Computed values

Crystal & Case & Functional & Remark & Solution energy at the easiest hop's saddle against bulk Sn [eV] \\
\hline
Sn atom dissolved interstitially in amorphous TiB$_{2}$ & relaxed from the largest voids, site-averaged & r²SCAN & this method missed its lab check; a learned potential made the glass; an estimate, as the glass settled further at some sites; the glass settled further at some sites; single hops understate the barrier to diffusion & 4.66 \\
Sn atom dissolved interstitially in amorphous Ru$_{50}$Zr$_{50}$ & relaxed from the largest voids, site-averaged & RPBE on r²SCAN geometries & not checked against measurements; a learned potential made the glass; other atoms move most in some hops & 1.01 \\